Calculated properties

Compound  Space group  System  Functional  Result
MoTe2  -  sheet, two layers, parallel, Te over a hollow  HSE06@PBE  calculated E_g (direct) 1.587 eV
WSeTe  -  2D sheet, bilayer, parallel stacking, Se over W  HSE06@PBE  calculated bandgap 1.40 eV
tungsten sulfide WS2  -  2D sheet, bilayer, 180° twist, S on top of W  rev-vdW-DF2  calculated E_g (direct) 1.852 eV
magnesium zinc selenide MgZnSe2  Pmc2_1  3:3 superlattice  BLYP+D3  harmonic mean of the directional hole effective masses 0.434 m_0